First-principles data

| Crystal | Space group | System | Functional | Result |
|---|---|---|---|---|
| ordered ZrS1.5Te0.5 | P3m1 | biaxial ε∥ = -1%, (0001) plane | r2SCAN+rVV10 | lowest Γ-point phonon frequency excluding acoustic modes (imaginary reported as negative) 26.60 cm-1 |
| LiCa3Ru2Ga6 | R3m | - | PET-OMat-S (machine-learned potential) | ΔHf -0.4 eV atom⁻¹ |
| Ti2HfScSb2 | I4mm | - | LDA | density of states within about 0.4 eV of the Fermi energy 0.871 states/eV per atom |
| Cu2InYO4 | R-3m | m/n superlattice, m = 1, n = 1 | r2SCAN | mass density 5.618 g/cc; mean nearest-neighbour (NN) spacing 1.926 Å; lattice parameter a 3.428 Å; c 34.39 Å; average distance between Y and its 6 nearest neighbours 2.253 Å; average distance between In and its 6 nearest neighbours 2.220 Å |